Computed values

Crystal  Symmetry  Theory  Remark  net magnetic moment μ [μB per atom]  experimental value
Cu₅YO₄  No. 164  r2SCAN  -  0.00  -
Mn₄ThYGe₄  No. 123  r2SCAN  -  0.00  -
SiBCP  No. 160  r2SCAN  -  0.00  -
Sr2CoPdO4  Pmn21  r2SCAN+U  -  0.00  -
AlFeBaLi₂As₃  No. 59  r2SCAN  -  0.00  -
CuYS₂  No. 62  r2SCAN  -  0.00  -
FeB (iron monoboride)  No. 63  PBEsol  the magnetic order is undecided  0.56  FeB (FeB type, Pnma): saturation moment per atom = 0.56 μB (bulk magnetic measurements)
Mn₃B₇O₁₃I (manganese iodine boracite)  No. 219  r2SCAN+U  -  0.00  -
WGaSi  P4/nmm  r2SCAN  -  0.00  -
Mn₃CrTiZr  No. 186  r2SCAN  -  0.62  -
Ti2MnGa  F-43m  r2SCAN  -  0.00  -
Mn₂SiO₄ (manganese orthosilicate)  No. 70  r2SCAN+U+rVV10  -  0.00  -
CoS  P63mc  r2SCAN+rVV10  -  0.00  -
Be₁₉SiO₂N₁₀  No. 194  SCAN  -  0.00  -
GeTcO₄  No. 109  r2SCAN  -  0.00  -
NiSiSb  No. 14  r2SCAN  -  0.00  -
In₂C  No. 164  r2SCAN  -  0.00  -
Pt₂Co₆C  No. 225  r2SCAN  -  1.14  -
GaAuMn₂  No. 225  r2SCAN  -  0.00  -
Ti3CrAl2N2  P63/mmc  r2SCAN  -  0.00  -
Fe₂CdTe₄  No. 82  r2SCAN+rVV10  -  0.00  -
GeSe3S  Ama2  r2SCAN  -  0.00  -
PtSnO₆C  No. 87  r2SCAN+rVV10  -  0.00  -
BiSn₂Al  No. 2  r2SCAN+rVV10  -  0.00  -